First-principles data

With r2SCAN+U, we obtain for Ba2GdUO6 (Fm-3m) a volume per atom of 17.1 Å^3/atom.
With r²SCAN, we obtain for Y2MnIr3 (R-3m) a width of the hyperbolic region of 0.00 eV and a ⟨ε2^inter⟩ (800–2500 nm) of 47.